DFT results

formula; system; method; remark; result
α-cristobalite SiO2(101) at a hydroxyl coverage of 4.9 nm⁻² (one OH per silanol Si); "reaction O-SiH(NMe2)2* + tBuOH → O-SiH(NMe2)(OtBu)* + HNMe2 (co-reactant's ligand exchange; following O-H* + SiH(NMe2)3 → O-SiH(NMe2)2* + HNMe2; the grafted Si is bonded to one O of the surface), in-plane supercell area of 1.63 nm²"; transition-state theory on r2SCAN+rVV10; "this method missed its lab check on barriers; a higher saddle may lie on the way"; "common logarithm of the rate coefficient in s⁻¹ for reaction from the adsorbed state at T = 100 °C -4.9; common logarithm of the rate coefficient in s⁻¹ for reaction from the adsorbed state at T = 200 °C -1.4; common logarithm of the rate coefficient in s⁻¹ for reaction from the adsorbed state at T = 300 °C 0.9; common logarithm of the rate coefficient in s⁻¹ for reaction from the adsorbed state at T = 400 °C 2.4"
(0001)-oriented beta-Si3N4 with surface concentrations of 6.0 NH2/nm2 and 6.0 NH/nm2; "reaction N-H* + N-Ti(OiPr)3* → (N)2Ti(OiPr)2* + iPrOH (later ligand exchange; following N-H* + Ti(OiPr)4 → N-Ti(OiPr)3* + iPrOH; the grafted Ti is bonded to one NH of the surface), in-plane supercell area of 1.50 nm²"; transition-state theory on HSE06-D3(BJ)//r2SCAN+rVV10 with a ωB97M-V cluster correction; "r2SCAN+rVV10 missed its lab check on barriers; may be largely strain; the products lie above the transition state"; "log₁₀ k at 100 °C (barrier crossing, k in s⁻¹) -3.1; log₁₀ k at 200 °C (barrier crossing, k in s⁻¹) 0.1; log₁₀ k at 300 °C (barrier crossing, k in s⁻¹) 2.2; log₁₀ k at 400 °C (barrier crossing, k in s⁻¹) 3.7"